Formula  Symmetry  Case  Method  Result
trigonal Sc$_9$Al$_3$O$_2$  P$\bar{3}$m1  Co$_{Al}$ center (site 1 of 2), 16.7% Co  r²SCAN  electronic density of states near the Fermi level (within about 0.4 eV) 0.706 states/eV per atom; spin polarization around the Fermi energy 19.28 %; M$_{tot}$ per cell 4.168 Bohr magnetons; max. atomic spin moment m$_s$ 1.948 Bohr magnetons
cubic AuCu  Pm$\bar{3}$m  Cd$_{Au}$ center, 1 in 16  r2SCAN+SOC  electronic density of states near the Fermi level (within about 0.4 eV) 0.275 states/eV per atom